Computed values

one Mg atom on free-standing pristine monolayer 1H-NbS2 was studied in RPBE on rev-vdW-DF2 geometries (remark: not checked against measurements), where its permeation barrier across the sheet, referenced to the landing site equals 3.81 eV.

Within RPBE on r2SCAN+rVV10 geometries, one Na atom on free-standing pristine monolayer 1T-HfSe2 (remark: not checked against measurements; may not be converged) is found to have a permeation barrier across the sheet, referenced to the landing site of 4.00 eV.

Ca adatom on free-standing 1L 1H-WS2 with a V_W + 3V_S defect complex of adjacent sites, cut from the upper face was studied in HSE06+rVV10 on r2SCAN+rVV10 geometries (remark: not checked against measurements; leaving the opening costs more), where its E_b(top→bottom) through the sheet, referenced to the landing site equals 1.17 eV and its E_a for penetration of the sheet from below, from the landing site equals 1.09 eV.

Within rev-vdW-DF2 on r2SCAN+rVV10 geometries, single Ga atom on free-standing ML 1T-SnS2 with a top-bottom S vacancy pair at the shortest possible separation (remark: not checked against measurements; may not be converged) is found to have a permeation barrier across the sheet, referenced to the landing site of 0.99 eV.

individual Pt atom on a free-standing 1H-MoSe2 membrane with a single-atom Mo vacancy was studied in rev-vdW-DF2 on r2SCAN+rVV10 geometries (remark: not checked against measurements; leaving the opening costs more), where its permeation barrier across the sheet, referenced to the landing site equals 0.14 eV.

one W atom on free-standing monolayer 1H-WSe2 with a vacancy of one W and three of its Se neighbours (cut from the upper face) was studied in r2SCAN+rVV10 (remark: not checked against measurements; a trap on the path costs more to leave; from below, a trap on the path costs more to leave; leaving the opening costs more), where its E_b(top→bottom) through the sheet, referenced to the landing site equals 0.89 eV and its E_a for penetration of the sheet from below, from the landing site equals 0.11 eV.

Sc single atom on freestanding graphene with a one-hexagon pore whose 6 edge atoms are singly passivated by H was studied in rev-vdW-DF2 on r2SCAN+rVV10 geometries (remark: not checked against measurements), where its permeation barrier across the sheet, referenced to the landing site equals 1.00 eV.

Within rev-vdW-DF2 on r2SCAN+rVV10 geometries, one Ti atom on free-standing pristine monolayer 1T-PtS2 (remark: not checked against measurements; may not be converged; a trap on the path costs more to leave) is found to have a permeation barrier across the sheet, referenced to the landing site of 0.40 eV.